Simulation summary

At the HSE06 level, a neutral aluminum monovacancy (V_{Al}) (next to 2 N) in Al2Ga2NP3 [P1] (32-atom cell) shows a calculated largest energy gap near the Fermi level of 1.573 eV and a calculated energy gap between occupied and unoccupied states of 0.000 eV.